Calculations on an O atom (bonded to 1 In, 1 Ga and 1 Zn at 1.82 to 2.10 Å) in amorphous In-Ga-Zn oxide (In:Ga:Zn = 1:1:4) (defect-free, quenched sample 6) with HSE06 on r2SCAN geometries (remark: such values missed their lab check; a learned potential made the glass) yield a quadrupole coupling C_Q of ¹⁷O of 5.88 MHz.
Calculations on an O atom (bonded to 1 In and 3 Zn at 1.95 to 2.18 Å) in amorphous In-Zn oxide (In:Zn = 1:2) (defect-free, quenched sample 6) with HSE06 on r2SCAN geometries (remark: such values missed their lab check; a learned potential made the glass) yield a quadrupole coupling C_Q of ¹⁷O of -1.45 MHz.
Calculations on an O atom (bonded to 4 In; 3.17 Å from the defect) at interstitial H (charge -1; as H on metal; nearest metals In at 1.8 Å, In at 2.2 Å, Ga at 3.0 Å, Zn at 3.6 Å and In at 3.7 Å) in amorphous In-Ga-Zn oxide (In:Ga:Zn = 3:2:1) with r²SCAN (remark: such values missed their lab check; a learned potential made the glass; usually not the lowest form at this charge; includes a lasting rearrangement of the glass) yield a quadrupole coupling C_Q of ¹⁷O of -3.00 MHz and a field-gradient asymmetry η of 0.60.
With r²SCAN, we obtain for an O atom (bonded to 3 Ga; 2.06 Å from the defect) at interstitial H (charge +1; as a hydroxyl; nearest metals Ga at 2.4 Å, Ga at 2.4 Å, Ga at 2.8 Å, Ga at 3.0 Å and Ga at 3.3 Å) in amorphous Ga2O3 (remark: such values missed their lab check; a learned potential made the glass) a quadrupole coupling C_Q of ¹⁷O of 5.45 MHz and a field-gradient asymmetry η of 0.44.